ZnV2O4 (Cm)
functional: r2SCAN+U
ΔE to next VB (same spin): 0.15 eV

Ca2MgMn2O8·2H2O (P-1)
functional: r2SCAN+U
ΔE to next VB (same spin): 0.01 eV